Within PBEsol ΔSCF on r2SCAN+rVV10 geometries, a surface Ru atom (bonded to 3 H and 9 Ru, and to P of the adsorbate; 0.4 Å above the adsorbate-free surface's top heavy atom) beside intact adsorbed PCl3 on ruthenium (0001) bearing a complete H adlayer in the fcc positions (coverage 0.99 per nm²) (remark: its lab check passed, but had no case like this) is found to have a BE(Ru 3d5/2) relative to the Fermi edge with single-line experimental calibration of 279.96 eV and a Ru 3d5/2 core-level shift with respect to the substrate line of -0.03 eV.